Calculated properties

Calculations on initially bare Rh(111), after adsorbing 12.1 S per nm² (0.75 nm² cell) with r²SCAN+rVV10 (remark: a rebuilt layer, which a real surface needn't reach; from a provisional projection; r2SCAN+rVV10's magnetism here may be an artefact) yield a mean ICOHP of the intact back bonds to Rh before the modification (surface Rh bonded to 1 S of the added atoms) of -1.23 eV and a mean ICOHP of the intact back bonds to Rh after the modification (surface Rh bonded to 1 S of the added atoms) of -1.11 eV.